DFT results

formula; space group; system; theory; result
orthorhombic SrCa3Te3S; Amm2, no. 38; -; r2SCAN+D3(BJ)-ATM; volume 30.7 Å³ per atom
cubic YScF6; Fm-3m, no. 225; -; HSE06 hybrid DFT; formation energy -4.27 eV per atom
rhombohedral TiSi6C7; R3m, no. 160; -; TASK; hole mass (harmonic mean over directions) 0.778 m_e
SiTe; Cmc21; -3% biaxial strain in the (010) plane; HSE06+D3(BJ); volume 25.6 Å³ per atom